Calculated properties

Calculations on Pt3Ag2 (Cm) with r2SCAN yield an Ag–Ag nearest-neighbor distance of 2.78 Å and a Pt–Pt nearest-neighbor distance of 2.78 Å.
With r2SCAN, we obtain for CaSi2 (P4_332) an ε′(633 nm) of 17 and an ε_2 at 633 nm of 23.